DFT results

compound; space group; system; theory; remark; result; lab value
Mo4SeTe7; No. 6; v_Te⁰ (site 7 of 7), 24-atom cell, μi = μi(pure element); PET-OMAD-S (machine-learned potential); doubtful: it includes the strain energy of another functional's geometry; formation energy 2.90 eV; -
zinc-blende GaN; -; (110) face, slab thickness = 6.4 Å; HSE06@PBE; -; computed smallest direct gap 2.908 eV; bulk GaN (zincblende, F-43m): band gap = 3.3 eV (0 K, direct)
CoNi2Si6; No. 71; (110) face, slab thickness = 9.3 Å; DFT-LDA; -; work function 5.07 eV; -
SnSi2Ge3; No. 119; (100) face, 4.1 Å layer with hydrogen surface passivation; HSE06@PBE; -; ionization energy 5.09 eV; -